Computed values

1. Pt4CoAl5 [No. 123], [001], [100] shear strain component = +1.5%: PBEsol calculated band gap 0.00 eV
2. Ru3Co2 [I4/mmm], +2.4% uniaxial strain along [001], other dimensions held: HSE06 calculated band gap 0.00 eV
3. Ti2WGa2 [P4/mbm]: PBEsol calculated band gap 0.00 eV
4. SrZrN2 [No. 122], under an applied pressure of 6 GPa: optB88-vdW calculated band gap 2.28 eV
5. Al5SeS4 [Immm], on the lattice of Sc5SeS4: HSE06 calculated band gap 0.00 eV
6. Sn3Ta2SSe9 [P3m1]: LAK calculated band gap 0.00 eV
7. Rb2CdTiO4 [I-4]: vdW-DF3-opt2 calculated band gap 2.97 eV
8. C4H5IN2O [P-1], -4.5% biaxial strain in the (010) plane, other dimensions held: HISS+SOC calculated band gap 5.15 eV
9. 10H-zinc sulphide: HSE06 calculated band gap 3.29 eV [measured: ZnS (phase not stated): band gap 3.66 eV (300 K, direct)]
10. Pb6Cd4Se4TeS5 [No. 6], uniaxially strained by -3% along [100]: OFR2 calculated band gap 0.46 eV
11. TaSnTeS2Se [No. 8]: HSE03 calculated band gap 0.00 eV
12. Rh4NiCu5 [No. 156], ε_biax = -1% in the (0001) plane: HSE06 calculated band gap 0.00 eV
13. MnZnS2 [No. 156], spins antiparallel between neighbouring (10-10) planes: r2SCAN calculated band gap 2.14 eV
14. Ta3NbO6 [P-1], -2.4% uniaxial strain along [100]: HSE06 calculated band gap 0.86 eV
15. PbSi5CGe5 [P3m1]: HSE06 calculated band gap 0.00 eV
16. ordered Hg0.6Cd0.4S [No. 160]: HSE06 calculated band gap 0.85 eV
17. Mg2CuAlSe4 [No. 121]: DD-r2SCANH calculated band gap 3.09 eV
18. MgPtNiIn [F-43m], at 8 GPa: HSEsol calculated band gap 0.00 eV
19. Fe6AlSi [No. 166]: LDA calculated band gap 0.00 eV
20. LaMoN3 [No. 40], using the YMoN3 cell parameters: DD-r2SCANH calculated band gap 2.09 eV
21. CuGeF4 [No. 15], under an applied pressure of 9 GPa: r2SCAN0 calculated band gap 4.24 eV
22. C8H8ClNO6 [No. 2]: HSE06+D3 calculated band gap 3.72 eV
23. Cu3AgPb2Te6 [No. 1]: PBEsol calculated band gap 0.00 eV
24. iridium dioxide (IrO2) [No. 136], [110], [001] shear strain component = +6.75%: HISS calculated band gap 0.00 eV [measured: unstrained IrO2 (rutile, P42/mnm): band gap 0 eV (metallic, no gap)]
25. Na2CdSnCl6 [R3]: HSE06 calculated band gap 3.68 eV
26. CoNi2CuSn4 [No. 156]: HISS calculated band gap 0.00 eV
27. CaPb2Hf3O9 [No. 65]: r2SCAN calculated band gap 3.49 eV
28. cadmium hafnate (CdHfO3) [No. 148]: HSE06 calculated band gap 4.65 eV
29. ordered Mg0.8Zn0.2Se [No. 166]: MN15 calculated band gap 3.62 eV
30. KNaSrCaI6 [No. 146], uniaxially strained by +2% along [11-20], zero transverse strain: PBEsol calculated band gap 3.86 eV
31. Ca2In [No. 63]: r2SCAN+rVV10 calculated band gap 0.00 eV
32. C12H6Te6 [No. 15]: HSE06+D3(BJ) calculated band gap 1.26 eV